Within r2SCAN+rVV10, TlBi3Te2I6 [C2] is found to have a net moment of 0.00 μB/atom.
Within r2SCAN+rVV10, TeSeO4 [P42/m] is found to have a net moment of 0.00 μB/atom.
Na6VPS8 [P-4] was studied in hybrid DFT (HSE06), where its net moment equals 0.00 μB/atom.
tantalum(IV) sulfide [P63/mmc] was studied in DFT (r2SCAN) (remark: the magnetic order is undecided), where its net moment equals 0.24 μB/atom.
Within DFT (r2SCAN), LuYGaSbO7 [P4122] is found to have a net moment of 0.00 μB/atom.
GaSCl [Pbca] was studied in hybrid DFT (HSE06), where its net moment equals 0.00 μB/atom.
Within DFT (r2SCAN), rhodium sesquioxide [R-3c] is found to have a net moment of 0.00 μB/atom.
Within r2SCAN+rVV10, KNbO3 [Amm2] is found to have a net moment of 0.00 μB/atom.
Sm3Ni6Sb5 [P63/m] was studied in r2SCAN+rVV10 (remark: 4f moments left out), where its net moment equals 0.00 μB/atom.
Within DFT (r2SCAN), TeSe2 [R-3] is found to have a net moment of 0.00 μB/atom.
Within DFT (r2SCAN), Hf2Ta2C2AsP [R3m] is found to have a net moment of 0.00 μB/atom.
Within r2SCAN+rVV10, Mg3HgCd2Sb12 [C2] is found to have a net moment of 0.00 μB/atom.
CsAgSiTe3 [P2221] was studied in r2SCAN+rVV10, where its net moment equals 0.00 μB/atom.
LiCaAg2 [Fm-3m] was studied in DFT (r2SCAN), where its net moment equals 0.00 μB/atom.
ZnInSbTe [Pca21] was studied in DFT (r2SCAN), where its net moment equals 0.00 μB/atom.
Within DFT (r2SCAN), In3GaTeSe3 [R3m] is found to have a net moment of 0.00 μB/atom.
Within r2SCAN+rVV10, RbBiO2 [Pbcm] is found to have a net moment of 0.00 μB/atom.
Within r2SCAN+rVV10, NiAs-type beryllium selenide is found to have a net moment of 0.00 μB/atom.
Within DFT (r2SCAN), Cu4CdZnO8 [I-4] is found to have a net moment of 0.00 μB/atom.
Within DFT (r2SCAN), WCoSn [F-43m] is found to have a net moment of 0.33 μB/atom.
Cs2InGaTe4 [I-42m] was studied in r2SCAN+rVV10, where its net moment equals 0.00 μB/atom.
Within hybrid DFT (HSE06), B1 lead(II) telluride is found to have a net moment of 0.00 μB/atom.
ZrNb5InSb [Pmm2] was studied in r2SCAN+rVV10, where its net moment equals 0.00 μB/atom.
Within DFT (r2SCAN), LaV3O9 [P21/m] is found to have a net moment of 0.00 μB/atom.